Simulation summary

## gaseous TaF4(py), name: tetrafluoro(pyridine)tantalum
ωB97M-V//ωB97X-D3(BJ) results
remark: not checked against measurements; a ground state's spin is unsure; spin-contaminated
adiabatic electron affinity EA_ad: 1.05 eV

## gaseous GaH3(OMe2), name: (dimethyl ether)trihydridogallium
B2GP-PLYP-D3(BJ)//ωB97X-D3(BJ) results
remark: not checked against measurements; the ion is at best metastable; a dipole-bound anion wouldn't show in this basis
AEA to a weakly bound anionic complex of fragments: -0.27 eV

## gaseous HfCp2F2, name: bis(cyclopentadienyl)difluorohafnium
B2GP-PLYP-D3(BJ)//ωB97X-D3(BJ) results
remark: not checked against measurements; more diffuse functions might bind the anion more; the ion is at best metastable; a dipole-bound anion wouldn't show in this basis
adiabatic electron affinity EA_ad: -0.25 eV

## gaseous Ta(NMe2)4, name: tetrakis(dimethylamido)tantalum
B2GP-PLYP-D3(BJ)//ωB97X-D3(BJ) results
remark: not checked against measurements; the ion is at best metastable
adiabatic electron affinity EA_ad: -0.32 eV
vertical detachment energy (VDE) of the anion: 0.80 eV

## gaseous Ta(NtBu)(NEtMe)3, name: (tert-butylimido)tris(ethylmethylamido)tantalum (TBTEMT)
PBE0-D3(BJ)//ωB97X-D3(BJ) results
remark: not checked against measurements; the ion is at best metastable
adiabatic electron affinity EA_ad: -0.39 eV
vertical detachment energy (VDE) of the anion: 0.55 eV

## gaseous VCl2(NCO), name: dichloro(isocyanato)vanadium
ωB97M-V//ωB97X-D3(BJ) results
remark: not checked against measurements
adiabatic electron affinity EA_ad: 3.10 eV

## gaseous SiCl(OH2), name: aquachlorosilicon
ωB97M-V//ωB97X-D3(BJ) results
remark: not checked against measurements
AEA to a weakly bound anionic complex of fragments: 1.06 eV

## gaseous MoH(CO)3, name: tricarbonylhydridomolybdenum
ωB97M-V//ωB97X-D3(BJ) results
remark: not checked against measurements; unsure, as CCSD(T) disagrees
adiabatic electron affinity EA_ad: 2.77 eV

## gaseous SiF3(OMe), name: trifluoro(methoxy)silane
PBE0-D3(BJ)//ωB97X-D3(BJ) results
remark: not checked against measurements; the ion is at best metastable
adiabatic electron affinity EA_ad: -0.61 eV
vertical detachment energy (VDE) of the anion: 1.82 eV

## gaseous TeCl3, name: tellurium trichloride
PBE0-D3(BJ)//ωB97X-D3(BJ) results
remark: this method's mean absolute error is over its lab check's limit
adiabatic electron affinity EA_ad: 3.64 eV

## gaseous Cu(CO), name: carbonylcopper
B2GP-PLYP-D3(BJ)//ωB97X-D3(BJ) results
remark: not checked against measurements; a ground state's spin is unsure
AEA to a weakly bound anionic complex of fragments: 0.67 eV
VDE of the anion (dissociated into weakly bound fragments): 1.10 eV

## gaseous TiCl2(OAc), name: (acetato)dichlorotitanium
ωB97M-V//ωB97X-D3(BJ) results
remark: not checked against measurements
adiabatic electron affinity EA_ad: 1.49 eV

## gaseous Ta(O)H(OiPr)2, name: hydridodiisopropoxooxotantalum
PBE0-D3(BJ)//ωB97X-D3(BJ) results
remark: not checked against measurements; the ion is at best metastable; a dipole-bound anion wouldn't show in this basis
adiabatic electron affinity EA_ad: -0.08 eV

## gaseous Ga(NHMe)2, name: bis(methylamido)gallium
ωB97M-V//ωB97X-D3(BJ) results
remark: not checked against measurements
adiabatic electron affinity EA_ad: 1.58 eV

## gaseous ZrCp(OH), name: (cyclopentadienyl)(hydroxo)zirconium
ωB97M-V//ωB97X-D3(BJ) results
remark: not checked against measurements; a ground state's spin is unsure
adiabatic electron affinity EA_ad: 0.20 eV
vertical detachment energy (VDE) of the anion: 0.27 eV

## gaseous W(OMe)2, name: dimethoxotungsten
r2SCAN-D4//ωB97X-D3(BJ) results
remark: not checked against measurements; a ground state's spin is unsure; the ion is at best metastable
adiabatic electron affinity EA_ad: 0.12 eV

## gaseous Mo(SiMe3)F5, name: pentafluoro(trimethylsilyl)molybdenum
ωB97M-V//ωB97X-D3(BJ) results
remark: not checked against measurements; spin-contaminated; lacks the spin-orbit correction; the neutral has a lower form
AEA to a weakly bound anionic complex of fragments: 3.87 eV

## gaseous TeHF, name: fluorohydridotellurium
ωB97M-V//ωB97X-D3(BJ) results
adiabatic electron affinity EA_ad: 1.18 eV

## gaseous Ta(NH2)3, name: triamidotantalum
r2SCAN-D4//ωB97X-D3(BJ) results
remark: not checked against measurements; more diffuse functions might bind the anion more; the ion is at best metastable
adiabatic electron affinity EA_ad: 0.05 eV
vertical detachment energy (VDE) of the anion: 0.04 eV

## gaseous Zn(OPh), name: (phenoxo)zinc
ωB97M-V//ωB97X-D3(BJ) results
remark: not checked against measurements
adiabatic electron affinity EA_ad: 2.29 eV

## gaseous CF3OCFCF
ωB97M-V//ωB97X-D3(BJ) results
remark: not checked against measurements
adiabatic electron affinity EA_ad: 2.74 eV

## gaseous CoH2F, name: fluorodihydridocobalt
ωB97M-V//ωB97X-D3(BJ) results
remark: not checked against measurements; a ground state's spin is unsure; a species has a lower, rearranged form; a structure keeps a stray imaginary mode
adiabatic electron affinity EA_ad: 3.14 eV

## gaseous AcOMe, name: methyl acetate
PBE0-D3(BJ)//ωB97X-D3(BJ) results
remark: not checked against measurements; the ion is at best metastable
AEA to a weakly bound anionic complex of fragments: -0.33 eV
VDE of the anion (dissociated into weakly bound fragments): 3.67 eV

## gaseous AlMe(NMe2)2, name: bis(dimethylamido)(methyl)aluminium
PBE0-D3(BJ)//ωB97X-D3(BJ) results
remark: not checked against measurements; the ion is at best metastable
adiabatic electron affinity EA_ad: -0.12 eV
vertical detachment energy (VDE) of the anion: 0.72 eV

## gaseous NiPr2, name: diisopropylaminyl radical
B2GP-PLYP-D3(BJ)//ωB97X-D3(BJ) results
adiabatic electron affinity EA_ad: 0.74 eV

## gaseous SnMe3(GeH3), name: (germyl)trimethyltin
ωB97M-V//ωB97X-D3(BJ) results
remark: not checked against measurements; the ion is at best metastable
adiabatic electron affinity EA_ad: -0.13 eV
vertical detachment energy (VDE) of the anion: 1.16 eV

## gaseous COF2, name: carbonyl fluoride
B2GP-PLYP-D3(BJ)//ωB97X-D3(BJ) results
remark: not checked against measurements
adiabatic electron affinity EA_ad: 0.05 eV
vertical detachment energy (VDE) of the anion: 2.04 eV

## gaseous Al(CH2tBu)Cl2, name: dichloro(neopentyl)aluminium
B2GP-PLYP-D3(BJ)//ωB97X-D3(BJ) results
remark: not checked against measurements
adiabatic electron affinity EA_ad: 0.82 eV
vertical detachment energy (VDE) of the anion: 1.91 eV

## gaseous CH2FCH=CH2, name: 3-fluoropropene
PBE0-D3(BJ)//ωB97X-D3(BJ) results
remark: not checked against measurements; the ion is at best metastable
AEA to a weakly bound anionic complex of fragments: -0.18 eV
VDE of the anion (dissociated into weakly bound fragments): 3.39 eV

## gaseous HfCp(NH2)3, name: triamido(cyclopentadienyl)hafnium
r2SCAN-D4//ωB97X-D3(BJ) results
remark: not checked against measurements; the ion is at best metastable
adiabatic electron affinity EA_ad: -0.71 eV
vertical detachment energy (VDE) of the anion: 0.42 eV

## gaseous ZnCl(OMe2), name: chloro(dimethyl ether)zinc
ωB97M-V//ωB97X-D3(BJ) results
remark: not checked against measurements
AEA to a weakly bound anionic complex of fragments: 1.95 eV

## gaseous RuCp(SiH3), name: (cyclopentadienyl)(silyl)ruthenium
ωB97M-V//ωB97X-D3(BJ) results
remark: not checked against measurements; a ground state's spin is unsure
adiabatic electron affinity EA_ad: 1.12 eV